Simulation summary

According to r2SCAN, Pd3PtGa (space group Pnma) has an atomic volume of 14.8 Å³ per atom.
According to r2SCAN, Li<sub>2</sub>PuZr<sub>2</sub>Se<sub>6</sub> (space group C2/m, monoclinic) has an atomic volume of 23.8 Å³ per atom.
At the r²SCAN+rVV10 level, C<sub>10</sub>H<sub>10</sub>N<sub>8</sub> (space group P2<sub>1</sub>/c, monoclinic) shows an atomic volume of 9.2 Å³ per atom.
According to r²SCAN+rVV10, ordered Sr<sub>0.25</sub>Ca<sub>0.75</sub>Br<sub>2</sub> (space group R-3m, rhombohedral) has an atomic volume of 33.3 Å³ per atom.
According to r2SCAN, RhPdCuSb (space group F-43m, cubic) has an atomic volume of 15.1 Å³ per atom.
According to r²SCAN+rVV10, Cs2OsI2Cl4 (space group I4/mmm, tetragonal) has an atomic volume of 32.8 Å³ per atom.
According to r²SCAN+U+rVV10, TlAgFeCl<sub>5</sub> (space group C2/c, monoclinic) has an atomic volume of 27.6 Å³ per atom.
According to r2SCAN, Ca<sub>2</sub>YAu<sub>3</sub> (space group Cmmm, orthorhombic) has an atomic volume of 23.3 Å³ per atom.
At the r²SCAN+rVV10 level, SnAs2Te4 (space group Cmcm) shows an atomic volume of 29.2 Å³ per atom.
At the r2SCAN level, TiW (space group P2<sub>1</sub>/m, monoclinic) shows an atomic volume of 16.1 Å³ per atom.
According to r2SCAN, Li<sub>3</sub>SmDy<sub>2</sub>S<sub>6</sub> (space group C2/m, monoclinic) has an atomic volume of 20.7 Å³ per atom.
According to r2SCAN, Eu<sub>2</sub>Ir<sub>2</sub>GeC (space group Immm, orthorhombic) has an atomic volume of 20.7 Å³ per atom.